At the r2SCAN+rVV10 level, FrCuCm2S4 (Cmcm) shows an average Bader volume of Fr of 36.2 Å3, an average Bader volume of Cu of 13.5 Å3, a ⟨V_Bader⟩(Cm) of 20.0 Å3 and an average Bader volume of S of 28.3 Å3.

At the r2SCAN meta-GGA level, Ni6RuGa (Fmmm) shows an average Bader volume of Ni of 10.8 Å3, an average Bader volume of Ru of 14.6 Å3 and an average Bader volume of Ga of 11.0 Å3.

At the r2SCAN meta-GGA level, Rb3TcN3 (P21/c) shows an average Bader volume of Rb of 26.4 Å3, an average Bader volume of Tc of 14.2 Å3 and an average Bader volume of N of 19.6 Å3.

At the r2SCAN meta-GGA level, Tl2Mo2O7 (P-1) shows an average Bader volume of Tl of 28.6 Å3, an average Bader volume of Mo of 10.0 Å3 and an average Bader volume of O of 15.7 Å3.

At the r2SCAN meta-GGA level, parkerite (Ni3Bi2S2) shows an average Bader volume of Ni of 12.3 Å3, an average Bader volume of Bi of 24.9 Å3 and an average Bader volume of S of 21.1 Å3.

At the r2SCAN meta-GGA level, Ca6Ag5Bi (Immm) shows an average Bader volume of Ca of 15.2 Å3, an average Bader volume of Ag of 35.1 Å3 and an average Bader volume of Bi of 44.9 Å3.

At the r2SCAN meta-GGA level, Zr6IrAs2 (P-62m) shows an average Bader volume of Zr of 17.0 Å3, an average Bader volume of Ir of 27.5 Å3 and an average Bader volume of As of 25.6 Å3.

At the r2SCAN meta-GGA level, Hf4Ru5Sn (P4/mmm) shows an average Bader volume of Hf of 12.7 Å3, an average Bader volume of Ru of 20.1 Å3 and an average Bader volume of Sn of 16.0 Å3.